DFT results

| compound | method | remark | Ru-O distance in the transition state (breaking bond) [Å] | magnitude of the transition state's imaginary frequency (rigid slab) [cm-1] | net Bader charge on the adsorbate in the transition state [e] | zero-point correction to the forward barrier [eV] |
|---|---|---|---|---|---|---|
| O-transfer step from adsorbed RuOF2 to the Ru(0001) surface, RuOF2* → RuF2* + O* | rev-vdW-DF2 | further bonds break past the saddle | 2.48 | 214 | -1.21 | -0.03 |